First-principles data

When a surface Mo atom (bonded to 10 Mo, and to N of the adsorbate; 0.1 Å above the adsorbate-free surface's top heavy atom; one of 4 alike) beside the adsorbed product of the step N2H4 → NH2* + NH2* (N2H4 dissociates at its N-N bond) on bare (110)-oriented molybdenum surface (surface coverage 0.89 nm⁻²) is calculated with PBEsol ΔSCF on r2SCAN+rVV10 geometries (remark: the product may have lower forms), the Mo 3d5/2 core-level binding energy (CLBE, Fermi-level reference, aligned to one measured peak) is 227.74 eV and the EB(Mo 3d5/2) − EB(substrate Mo 3d5/2) is -0.16 eV.